DFT results

Nb<sub>12</sub>Li<sub>7</sub>O<sub>24</sub> [P-1] by DFT (r2SCAN) (remark: the magnetic order is undecided) => net magnetic moment μ 0.05 μB/atom
Sn<sub>2</sub>Al<sub>2</sub>CuP<sub>5</sub> [P1] by r2SCAN+rVV10 => crystallographic density D<sub>x</sub> 3.93 g cm⁻³, energy relative to competing phases 23 meV/atom, cohesive energy (E<sub>coh</sub>) 3.97 eV/atom
Ni<sub>9</sub>Ge [Cmmm], double counting: fixed, bands: pbesol, kelvin: 600 by PBEsol+DMFT at 600 K with a fixed double counting => magnetic-ion character at the poorer band edge in DMFT, set to 0 if gapless or if a wide band determines the gap 0.00 %
VCrTe<sub>4</sub> [P2<sub>1</sub>/c] by r2SCAN+rVV10 => E<sub>form</sub> -0.44 eV/atom